ordered K0.5Na0.5LiTe (space group P4mm); HSE06; ρ_calc 3.308 g/cm³; average nearest-neighbor distance ⟨dNN⟩ 3.021 angstrom; unit cell dimension a 4.686 angstrom; c lattice constant 7.570 angstrom; average distance from the Te site to its 4 nearest neighbors 2.826 angstrom
CaSnSe2 (calcium tin selenide) (space group P4/mmm); r2SCAN; ρ_calc 4.899 g/cm³; average nearest-neighbor distance ⟨dNN⟩ 2.992 angstrom; unit cell dimension a 4.236 angstrom; c lattice constant 5.984 angstrom; average distance from the Se site to its 6 nearest neighbors 2.994 angstrom